At the PBEsol ΔSCF on r2SCAN+rVV10 geometries level, a surface Al atom (bonded to 5 O; 1.5 Å below the adsorbate-free surface's top heavy atom) beside reacted SiMe3(OH) (split into C2H7OSi (on Al and O) and CH3 (on Al)) on clean α-Al$_2$O$_3$(0001) (adsorbed at a surface density of 0.73 × 10¹⁴ per cm²) (remark: its lab check passed, but had no case like this; its calibration, in a metal, may not carry over; other products may be lower) shows a binding energy E$_b$ of the aluminum 2p3/2 level with respect to the vacuum level of the surface without adsorbates (calibrated to one measured line) of 78.73 eV.
At the RPBE ΔSCF on r2SCAN+rVV10 geometries level, a surface Al atom (bonded to 6 Ni and 2 Al, and to O of the adsorbate; 0.2 Å above the adsorbate-free surface's top heavy atom; one of 2 alike) beside intact adsorbed Ti(OMe)4 on bare NiAl(110) (coverage 1.08 per nm²) (remark: its lab check passed, but had no case like this; its calibration, in a metal, may not carry over) shows an Al 2p3/2 core-electron binding energy (CEBE) from E$_F$ on a scale anchored to one measured line of 72.91 eV.
According to r2SCAN ΔSCF on r2SCAN+rVV10 geometries, a surface Al atom (bonded to 6 Ru and 3 Al, and to O of the adsorbate; 0.1 Å above the adsorbate-free surface's top heavy atom) beside reacted MoOCl4 (split into Cl3MoO (on Al and Ru) and Cl (on Al and Ru)) on pristine RuAl (110) facet (adsorbed at a surface density of 1.00 × 10¹⁴ per cm²) (remark: its lab check passed, but had no case like this; its calibration, in a metal, may not carry over; other products may be lower) has an Al 2p3/2 core-electron binding energy (CEBE) from E$_F$ on a scale anchored to one measured line of 72.18 eV.